Task: estimate the RPBE result for a single Ru adatom on the Cu(111) surface whose outermost layer is one-quarter Mo (remark: not checked against measurements; the adatom is metastable, as it's lower once it enters or rearranges the surface; it may sink or react before it hops; the added element's arrangement is assumed).
Answer: hopping diffusion barrier E_hop along the lowest-barrier direction 0.894 eV and surface exchange barrier 0.663 eV